According to HSE03, OsRuP4 in P21/c (remark: doubtful: it includes the strain energy of another functional's geometry) has an energy of mixing from RuP2 and OsP2 in the Pnnm structure of -1.913 meV/atom.